Simulation summary

GaAs(110), with one OH on each top Ga and one H on each top As, Si atom (in Cl5Si2; bonded to 3 Cl and Si) of the adsorbed product of the step O-H* + Si2Cl6 → O-Si(SiCl3)Cl2* + HCl (SiCl3 = trichlorosilyl), coverage 0.74 per nm²
functional: HSE06 ΔSCF on r2SCAN+rVV10 geometries
remark: not checked against measurements; the surface is metastable, as it has a lower form; the product may have lower forms
Si 2p3/2 XPS chemical shift referenced to the Si atom bonded to Si and 3 Cl in the free Si<sub>2</sub>Cl<sub>6</sub> molecule: -1.23 eV

monoclinic HfO2 in P21/c, Nb on Hf's site next to interstitial N, charge +1, spin 1/2, about C1 symmetry, nucleus: O with 1 N at 1.33 Å, 1 Nb at 2.03 Å and 2 Hf at 2.52 to 2.75 Å, part of the defect, 1.33 Å from the atom with the most spin
functional: DD-PBE0 on HSE06 geometries
remark: this charge is never the stable one
Fermi contact hyperfine coupling a<sub>iso</sub> of ¹⁷O: -29.6 MHz
axial component of the ¹⁷O hyperfine tensor, (A∥ − A<sub>iso</sub>)/2: -61.5 MHz
e²qQ/h for ¹⁷O: -8.27 MHz
Voronoi spin population of the atom: 0.337 electrons

bare wurtzite ZnO(10-10) after O → 2 F substitution at 0.7 nm⁻², recoil ejection of Zn from the surface, kick along the outward normal to the Zn atom, which has 2 Zn-O and 2 Zn-F bonds to the surface and lies 1.36 Å below the highest atom, 1.34 nm² cell at 0 K, one trajectory after a recoil of 9.324 eV
functional: r2SCAN molecular dynamics
rise in potential energy 117.8 fs into the simulation: 6.22 eV
rise in potential energy 144.04 fs into the simulation: 6.94 eV

hydroxylated monoclinic ZrO<sub>2</sub>(-111) with terminal OH at 2.3, bridging OH at 2.3 and H<sub>2</sub>O at 2.3 per nm², etch step *Zr + *OH + HI(g) → *Zr-I + H2O(g) (HI turning OH into H2O), 1.33 nm² cell
functional: HSE06-D3(BJ)//r2SCAN+rVV10
remark: not checked against measurements; no saddle was found
max(E<sub>later</sub> − E<sub>earlier</sub>) over all pairs of states on the reaction pathway, desorption included: 1.10 eV

one He atom on free-standing graphene with a four-atom hole (one C and its three neighbours)
functional: transition-state theory on RPBE-D3(0) on r2SCAN+rVV10 geometries
remark: not checked against measurements; rough, by a factor of ten or more; no tunnelling
log10 of the through-sheet barrier-crossing rate (s⁻¹ per pore, from the gas phase at 1 bar, 25 °C): -6.6
log10 of the through-sheet barrier-crossing rate (s⁻¹ per pore, from the gas phase at 1 bar, 400 °C): 0.9

the reaction Rh(Me-amd)(CO)2* → Rh(CO)2* + Me-amd* on Rh(111) precovered with 10.2 Si per nm², 1.57 nm² cell, Me-amd: N,N'-dimethylacetamidinate
functional: r2SCAN+rVV10//rev-vdW-DF2
remark: the same calculation in rev-vdW-DF2 missed its lab check on clean surfaces' barriers; the surface itself rearranges; the slab's lower magnetic state isn't used
forward barrier E<sub>a</sub>,fwd, referenced to the adsorbed reactant: 0.15 eV
transition-state energy referenced to the vapour-phase reactant: -4.02 eV

product complex of the gas-phase protolysis Rh(acac)(cod) + HN(CH3)2 → Rh(N(CH3)2)(cod) + Hacac, singlet; Hacac: acetylacetone (enol), acac: acetylacetonate, cod: 1,5-cyclooctadiene
functional: r2SCAN-D4//ωB97X-D3(BJ)
remark: not checked against measurements
H(298 K) − ΣH(free reactants, 298 K): 85.5 kJ/mol

the aqueous cleavage of the Ta-O bond of TaO(OH)2-OTaO(OH)2 (a cluster model of Ta2O5) by HF, 3 further explicit waters, etchant at 1 mol/L, a path on which the metal first binds the new group
functional: PBE0-D3(BJ)/SMD//B3LYP-D4
remark: this method missed its lab check; includes the metal's uptake of water; the metal may hold too few waters; forms with a further bridge, which can be much lower, were left out
reactant-complex free energy at 25 °C, referenced to the free reactants: -56.0 kJ/mol
first transition-state free energy referenced to the reactants at infinite separation (tantalum–fluorine bond formation, 25 °C): -32.2 kJ/mol
Gibbs energy ΔG of transition state 2 (transfer of hydrogen) relative to the infinitely separated reactants at 25 °C: -34.5 kJ/mol
free energy of the third transition state (Ta-O bond breaking with hydrogen transfer) with respect to the isolated reactants at 25 °C: -44.2 kJ/mol

OH adlayer on Al-terminated D0_23 ZrAl<sub>3</sub>(110), 1.47 nm² cell
functional: RPBE//rev-vdW-DF2
remark: not checked against measurements; the surface itself rearranges; at best metastable in rev-vdW-DF2; may be far too high, as forms that rebuild the surface were set aside
average formation energy per adsorbed species at 19.0 per square nanometre, relative to H<sub>2</sub>O and H<sub>2</sub> in the gas phase: -0.75 eV

MeOH adsorbed on α-cristobalite SiO2(101) with 4.9 Si-H per nm², coverage 0.61 per nm², intact
functional: r2SCAN+rVV10
d<sub>min</sub>(H···O) of O-H···O hydrogen bonds, adsorbate H to acceptor: 2.23 angstrom
largest adsorption-induced change in C-H bond length: 0.007 angstrom
largest adsorption-induced change in O-H bond length: 0.003 angstrom
largest adsorption-induced change in C-O bond length: 0.000 angstrom

fluorinated rutile GeO2(110), with 5.6 terminal F and 5.6 bridging F per nm², etch step *GeF + HF(g) → *GeF-F + H (on 1 O) (HF splitting its H-F bond), 1.07 nm² cell
functional: HSE06-D3(BJ)//r2SCAN+rVV10
remark: not checked against measurements; sensitive to the slab's thickness
reactant adsorption energy (negative if bound): -0.28 eV

(0001) surface of β-Si<sub>3</sub>N<sub>4</sub> bearing 6.0 NH<sub>2</sub> and 6.0 NH per square nanometer, band of the rock of CH3 bonded to N (mixed with the antisymmetric N-C stretch of CH3 bonded to N; the lower in wavenumber of 2 such; 10 modes per cell) at the reacting site after the step N-H* + Hf(NMe2)4 → N-Hf(NMe2)3* + HNMe2, 1.5 nm² cell
functional: rev-vdW-DF2
remark: such values missed their lab check in r2SCAN+rVV10; the product may have lower forms
ω<sub>harm</sub> (intensity-weighted mean): 1090 cm-1

gas-phase abstraction Ni(Me-amd)2 + H → Ni(CH3NC(CH3)NCH2)(Me-amd) + H2, Me-amd: N,N'-dimethylacetamidinate
functional: ωB97X-D3(BJ)
distance between the two newly bonded H atoms in the second product: 0.76 angstrom
Mayer bond order of the new H-H bond in the second product: 1.00

fluorinated α-phase Al<sub>2</sub>O<sub>3</sub>(0001) with 10.2 F per square nanometre, ligand transfer F* + AlCl(CH3)2 → CH3* + AlFCl(CH3), which hands CH3 to a top Al atom (originally bonded to 2 O and 2 F; already with 2 CH3 in place of as many F), 1.37 nm² cell
functional: transition-state theory on r2SCAN+rVV10
remark: this method missed its lab check on barriers; a lower path may exist; the barrier may be largely the molecule's release from another site; the products lie above the transition state; the starting surface has a lower form
log10 of the unimolecular rate constant in s⁻¹ at 150 °C, adsorbed state to transition state: -20.7
log10 of the unimolecular rate constant in s⁻¹ at 250 °C, adsorbed state to transition state: -14.5
log10 of the unimolecular rate constant in s⁻¹ at 350 °C, adsorbed state to transition state: -10.3

Ge vacancy with added 3 H near the interface of pseudomorphic Si0.5Ge0.5 on Si(001), 3.5 Å into the Si0.5Ge0.5 from interface 1
functional: DFT-r2SCAN
remark: one site in one model; a nearby site is lower; a lower state of another sort isn't counted; not checked against measurements
binding energy of 3 H relative to free atoms (positive = bound), in charge state 0 before and after: 8.35 eV
binding energy of 3 H atoms with respect to free atoms, positive for bound, Fermi level at the Si<sub>0.5</sub>Ge<sub>0.5</sub> valence-band edge: 8.35 eV

A-type La<sub>2</sub>O<sub>3</sub>, Cu atom occupying a La lattice site (CuLa), charge +2, spin 1, about C1 symmetry, nucleus: La with 7 O at 2.29 to 2.70 Å, 2.69 Å from the atom with the most spin
functional: DFT-HSE06
remark: a lower, rearranged state exists
Voronoi spin population of the atom: 0.012 electrons
atomic s spin population ρ<sub>s</sub> (PAW sphere): 0.001 electrons
p-orbital spin population in the atom's PAW sphere: 0.011 electrons
d-projected spin magnetization within the atom's PAW sphere: -0.003 electrons
f-orbital spin population in the atom's PAW sphere: 0.003 electrons

HfN in Fm-3m, freestanding 0.8-nm-diameter nanowire oriented along the [110] direction, 14 atoms per repeat, as Hf7N7
functional: DFT-r2SCAN
remark: not checked against measurements; magnetic here, unlike the bulk, perhaps spuriously
excess energy with respect to bulk at 0 K: 0.919 eV/atom
excess energy per unit nominal surface area at 0 K: 2.57 J/m2

Si<sub>2</sub>N<sub>2</sub>O in Cmc2<sub>1</sub>, complex of an Al atom occupying a Si lattice site and an Al atom occupying a Si lattice site (AlSi–AlSi), charge +1, spin 3/2, about C1 symmetry, nucleus: O with 2 Si at 1.61 to 1.65 Å, 4.16 Å from the atom with the most spin
functional: DFT-HSE06
Fermi contact hyperfine coupling a<sub>iso</sub> of ¹⁷O: -3.98 MHz
axial component of the ¹⁷O hyperfine tensor, (A∥ − A<sub>iso</sub>)/2: -1.91 MHz
e²qQ/h for ¹⁷O: -5.09 MHz
η<sub>Q</sub>: 0.28
Voronoi spin population of the atom: 0.029 electrons
atomic s spin population ρ<sub>s</sub> (PAW sphere): 0.002 electrons

diffusion of the pair of substitutional As and a vacancy on Si sites along the Σ9 (221)[1-10] symmetric tilt grain boundary in diamond-cubic Si, charge 0
functional: DD-PBE0
remark: not checked against measurements
defect formation energy difference ΔE<sub>f</sub> (segregated minus in bulk Si, negative if bound): -0.52 eV

the aqueous conversion of [Cd(C2H3N3)2(H2O)4]²⁺ (octahedral, singlet, ligand bound by 2 ring N, protonated at ring N ×2) to [Cd(C2H3N3)2(H2O)3]²⁺ (trigonal bipyramidal, singlet, ligand bound by 2 ring N, protonated at ring N ×2), balanced by liquid water; ligand, in any protonation state: 1,2,4-triazole
functional: LC-ωPBE-D3(BJ)/SMD//B3LYP-D4 with no outer waters
remark: not checked against measurements
standard Gibbs free energy change at 25 °C: 7.9 kJ/mol

AbC/BcA-stacked PtSSe over ZrS<sub>2</sub> (S, Pt and Se planes from the bottom up), sites lettered from the bottom, anions in capitals, strained to a common lattice
functional: r2SCAN+rVV10
remark: not checked against measurements
E − E(AbC AbC): 23.93 meV per unit cell
interlayer distance between facing atomic planes: 3.059 angstrom
electrostatic potential jump from the vacuum below to the vacuum above: 716.1 mV
ω<sub>shear</sub> (rigid layers): 14.3 cm-1
wavenumber of the rigid-layer breathing mode: 33.2 cm-1
net electron gain of the top layer from the bottom layer: 0.67 ×10¹² cm⁻²

B on Si's site with added H near the interface of nitrided SiO2 on 4H-SiC(11-20), 1.9 Å into the 4H-SiC from interface 1
functional: DFT-HSE06
remark: one site in one model
total spin magnetic moment (q = +1): 1 μB
peak single-atom spin from Hirshfeld population analysis, on C, in the +1 charge state: 0.51 μB

the reaction Mo(cyclo[CCHCHCHCH])(Cp)* → Mo(Cp)* + cyclo[CCHCHCHCH]* on Si-terminated Mo5Si3(110)
functional: r2SCAN+rVV10//rev-vdW-DF2
remark: this method puts whole depositions too far uphill
surface reaction energy ΔE, each adsorbate in its own cell: -0.15 eV

non-crystalline In-Zn oxide of metal composition In:Zn = 1:2, O atom (neighbours Zn at 1.94 Å (which has 4 O), In at 2.14 Å (5 O), In at 2.19 Å (6 O), Zn at 2.50 Å (4 O); 2.73 Å from the defect) at interstitial H (charge -1; as H on metal; nearest metals Zn at 1.6 Å, Zn at 1.7 Å, Zn at 3.2 Å, Zn at 3.2 Å and Zn at 3.2 Å)
functional: HSE06 on r2SCAN geometries
remark: such values missed their lab check; a learned potential made the glass; usually not the lowest form at this charge
¹⁷O quadrupolar coupling constant C_Q: -2.45 MHz
asymmetry parameter η of the electric field gradient tensor: 0.64